Calculated properties

With r²SCAN, we obtain for SrCa₄Zn₂ (P2₁/m, #11) an electrons per atom (filled shells, Zn 3d) of 10 and a band centre from the Fermi level (filled shells, Zn 3d) of -7.15 eV.
Calculations on Sr₂Pt₃AuIn₄ (P4̄m2, #115) with r²SCAN yield an electrons per atom (filled shells, In 5p) of 2.2 and a band centre from the Fermi level (filled shells, In 5p) of -2.98 eV.
Calculations on SrPdWO₆ (P312, #149) with r²SCAN yield an electrons per atom (filled shells, Pd 4d) of 7.8, a band centre from the valence band top (filled shells, Pd 4d) of -3.61 eV, an electrons per atom (filled shells, W 5d) of 3.0, a band centre from the valence band top (filled shells, W 5d) of -4.64 eV, an electrons per atom (filled shells, O 2p) of 4.9 and a band centre from the valence band top (filled shells, O 2p) of -2.83 eV.
Calculations on Nb₂PdIn (Pmma, #51) with r²SCAN yield an electrons per atom (filled shells, Nb 4d) of 4.2, a band centre from the Fermi level (filled shells, Nb 4d) of -2.02 eV, an electrons per atom (filled shells, Pd 4d) of 9.3, a band centre from the Fermi level (filled shells, Pd 4d) of -3.48 eV, an electrons per atom (filled shells, In 5s) of 1.0 and a band centre from the Fermi level (filled shells, In 5s) of -6.45 eV.
Calculations on Ca2MgAsP (Cmc21) with r²SCAN yield an electrons per atom (filled shells, As 4s) of 1.8, a band centre from the valence band top (filled shells, As 4s) of -9.71 eV, an electrons per atom (filled shells, As 4p) of 5.0, a band centre from the valence band top (filled shells, As 4p) of -1.46 eV, an electrons per atom (filled shells, P 3p) of 5.0 and a band centre from the valence band top (filled shells, P 3p) of -1.58 eV.
With r²SCAN, we obtain for Zr₂PtAl (Amm2, #38) an electrons per atom (filled shells, Zr 4d) of 3.0, a band centre from the Fermi level (filled shells, Zr 4d) of -2.06 eV, an electrons per atom (filled shells, Pt 5d) of 8.9, a band centre from the Fermi level (filled shells, Pt 5d) of -4.09 eV, an electrons per atom (filled shells, Al 3p) of 2.4 and a band centre from the Fermi level (filled shells, Al 3p) of -2.51 eV.
Calculations on C10H8CdN2O2S2 (P21/c) with r²SCAN+rVV10 yield an electrons per atom (filled shells, N 2p) of 2.4, a band centre from the valence band top (filled shells, N 2p) of -6.90 eV, an electrons per atom (filled shells, H 1s) of 0.7, a band centre from the valence band top (filled shells, H 1s) of -6.37 eV, an electrons per atom (filled shells, Cd 4d) of 10 and a band centre from the valence band top (filled shells, Cd 4d) of -7.21 eV.
With r²SCAN, we obtain for Ca₆Ag₂Au (Immm, #71) an electrons per atom (filled shells, Ag 4d) of 9.9, a band centre from the Fermi level (filled shells, Ag 4d) of -5.26 eV, an electrons per atom (filled shells, Au 5d) of 9.9 and a band centre from the Fermi level (filled shells, Au 5d) of -4.34 eV.
Calculations on FeTeS (Pmn2₁, #31) with r²SCAN yield an electrons per atom (filled shells, S 3p) of 4.5 and a band centre from the valence band top (filled shells, S 3p) of -4.45 eV.
Calculations on Ra₃As₂S₈ (P3̄m1, #164) with r²SCAN+rVV10 yield an electrons per atom (filled shells, As 4s) of 1.4, a band centre from the valence band top (filled shells, As 4s) of -12.99 eV, an electrons per atom (filled shells, As 4p) of 2.8, an electrons per atom (filled shells, S 3p) of 4.9 and a band centre from the valence band top (filled shells, S 3p) of -1.81 eV.
Calculations on HfCoPdZn (F-43m) with r²SCAN yield an electrons per atom (filled shells, Zn 3d) of 9.9 and a band centre from the Fermi level (filled shells, Zn 3d) of -7.18 eV.
With r²SCAN+rVV10, we obtain for TlBiBr4 (C2/c) an electrons per atom (filled shells, Tl 6s) of 2.0, a band centre from the valence band top (filled shells, Tl 6s) of -3.38 eV, an electrons per atom (filled shells, Tl 6p) of 0.8, an electrons per atom (filled shells, Bi 6s) of 2.0, a band centre from the valence band top (filled shells, Bi 6s) of -9.52 eV and an electrons per atom (filled shells, Bi 6p) of 2.0.
With r²SCAN, we obtain for HfTa2Ru3 (Cmmm) an electrons per atom (filled shells, Hf 5d) of 2.9, a band centre from the Fermi level (filled shells, Hf 5d) of -3.61 eV, an electrons per atom (filled shells, Ta 5d) of 3.7, a band centre from the Fermi level (filled shells, Ta 5d) of -3.68 eV, an electrons per atom (filled shells, Ru 4d) of 7.3 and a band centre from the Fermi level (filled shells, Ru 4d) of -3.57 eV.
Calculations on CuScSnTe₃ (C2/m, #12) with r²SCAN+rVV10 yield an electrons per atom (filled shells, Sn 5p) of 1.9, an electrons per atom (filled shells, Te 5s) of 1.8, a band centre from the valence band top (filled shells, Te 5s) of -11.69 eV, an electrons per atom (filled shells, Te 5p) of 4.6 and a band centre from the valence band top (filled shells, Te 5p) of -3.16 eV.
With r²SCAN, we obtain for FeAsS (Pmn21) an electrons per atom (filled shells, Fe 3d) of 6.9, a band centre from the Fermi level (filled shells, Fe 3d) of -2.31 eV, an electrons per atom (filled shells, As 4s) of 1.7, a band centre from the Fermi level (filled shells, As 4s) of -11.46 eV, an electrons per atom (filled shells, As 4p) of 3.3 and a band centre from the Fermi level (filled shells, As 4p) of -4.17 eV.
Calculations on Sc₃Pt₂Zn₉ (Immm, #71) with r²SCAN yield an electrons per atom (filled shells, Sc 3d) of 2.1, a band centre from the Fermi level (filled shells, Sc 3d) of -1.85 eV, an electrons per atom (filled shells, Pt 5d) of 9.2, a band centre from the Fermi level (filled shells, Pt 5d) of -3.57 eV, an electrons per atom (filled shells, Zn 3d) of 10 and a band centre from the Fermi level (filled shells, Zn 3d) of -7.56 eV.
Calculations on C₁₆H₁₂ClN₃S (P1̄, #2) with r²SCAN+rVV10 yield an electrons per atom (filled shells, C 2p) of 2.8, a band centre from the valence band top (filled shells, C 2p) of -5.01 eV, an electrons per atom (filled shells, H 1s) of 0.7, a band centre from the valence band top (filled shells, H 1s) of -5.75 eV, an electrons per atom (filled shells, N 2p) of 3.4 and a band centre from the valence band top (filled shells, N 2p) of -3.90 eV.
With r²SCAN, we obtain for VRhAs (P6̄2m, #189) an electrons per atom (filled shells, V 3d) of 3.9, a band centre from the Fermi level (filled shells, V 3d) of -1.65 eV, an electrons per atom (filled shells, Rh 4d) of 8.3, a band centre from the Fermi level (filled shells, Rh 4d) of -3.18 eV, an electrons per atom (filled shells, As 4s) of 1.5 and a band centre from the Fermi level (filled shells, As 4s) of -12.64 eV.
With r²SCAN, we obtain for Sr₃BiO₃Cl₃ (Pnma, #62) an electrons per atom (filled shells, Cl 3p) of 5.8 and a band centre from the valence band top (filled shells, Cl 3p) of -1.94 eV.
Calculations on HfZrTiNb (P4mm) with r²SCAN yield an electrons per atom (filled shells, Nb 4d) of 4.5 and a band centre from the Fermi level (filled shells, Nb 4d) of -1.64 eV.
With r²SCAN, we obtain for AgBi₂F₁₁ (Ibam, #72) an electrons per atom (filled shells, F 2p) of 5.6 and a band centre from the Fermi level (filled shells, F 2p) of -3.04 eV.
Calculations on Ca₂Ni₂Si (Fdd2, #43) with r²SCAN yield an electrons per atom (filled shells, Ni 3d) of 9.1, a band centre from the Fermi level (filled shells, Ni 3d) of -1.94 eV, an electrons per atom (filled shells, Si 3p) of 3.7 and a band centre from the Fermi level (filled shells, Si 3p) of -3.24 eV.
With r²SCAN, we obtain for Sc₄Pd₁₅Bi (P4/mmm, #123) an electrons per atom (filled shells, Bi 6p) of 2.9 and a band centre from the Fermi level (filled shells, Bi 6p) of -4.64 eV.
With r²SCAN+rVV10, we obtain for Rb3AgTe2 (R-3c) an electrons per atom (filled shells, Rb 4p) of 6.0, a band centre from the valence band top (filled shells, Rb 4p) of -10.83 eV, an electrons per atom (filled shells, Ag 4d) of 9.9, a band centre from the valence band top (filled shells, Ag 4d) of -3.32 eV, an electrons per atom (filled shells, Te 5s) of 1.8 and a band centre from the valence band top (filled shells, Te 5s) of -9.25 eV.
With r²SCAN+rVV10, we obtain for La2Y2O (P4/mmm) an electrons per atom (filled shells, O 2p) of 4.8 and a band centre from the Fermi level (filled shells, O 2p) of -4.89 eV.
With r²SCAN, we obtain for Ta₁₄NbMo (Cmmm, #65) an electrons per atom (filled shells, Ta 5d) of 4.0, a band centre from the Fermi level (filled shells, Ta 5d) of -1.75 eV, an electrons per atom (filled shells, Nb 4d) of 4.4, a band centre from the Fermi level (filled shells, Nb 4d) of -1.73 eV, an electrons per atom (filled shells, Mo 4d) of 5.3 and a band centre from the Fermi level (filled shells, Mo 4d) of -1.90 eV.
With r²SCAN+rVV10, we obtain for In₃SeBr₇ (P3m1, #156) an electrons per atom (filled shells, In 5s) of 0.9, a band centre from the valence band top (filled shells, In 5s) of -5.35 eV, an electrons per atom (filled shells, In 5p) of 1.5, an electrons per atom (filled shells, Se 4p) of 4.4, a band centre from the valence band top (filled shells, Se 4p) of -1.16 eV and an electrons per atom (filled shells, Br 4p) of 5.3.
Calculations on Sc₅Au₆Al (Immm, #71) with r²SCAN yield an electrons per atom (filled shells, Sc 3d) of 1.9, a band centre from the Fermi level (filled shells, Sc 3d) of -2.39 eV, an electrons per atom (filled shells, Au 5d) of 9.6, a band centre from the Fermi level (filled shells, Au 5d) of -5.24 eV, an electrons per atom (filled shells, Al 3p) of 2.7 and a band centre from the Fermi level (filled shells, Al 3p) of -3.79 eV.
Calculations on Tl₃Sc₃USe₈ (R3̄m, #166) with r²SCAN+rVV10 yield an electrons per atom (filled shells, Tl 6s) of 1.9, a band centre from the valence band top (filled shells, Tl 6s) of -4.94 eV, an electrons per atom (filled shells, Tl 6p) of 0.9, an electrons per atom (filled shells, Sc 3d) of 1.6, an electrons per atom (filled shells, U 6d) of 2.4 and an electrons per atom (filled shells, U 5f) of 2.9.
With r²SCAN, we obtain for YbCO₃ (Pmmn, #59) an electrons per atom (filled shells, O 2p) of 4.3 and a band centre from the valence band top (filled shells, O 2p) of -7.29 eV.
With r²SCAN, we obtain for Sc₆Ir₂In (Immm, #71) an electrons per atom (filled shells, In 5p) of 3.0 and a band centre from the Fermi level (filled shells, In 5p) of -1.97 eV.
Calculations on EuAg₂Si₂ (I4/mmm, #139) with r²SCAN yield an electrons per atom (filled shells, Eu 5d) of 1.9, a band centre from the Fermi level (filled shells, Eu 5d) of -3.18 eV, an electrons per atom (filled shells, Eu 4f) of 6.8, a band centre from the Fermi level (filled shells, Eu 4f) of -0.34 eV, an electrons per atom (filled shells, Ag 4d) of 9.7 and a band centre from the Fermi level (filled shells, Ag 4d) of -5.40 eV.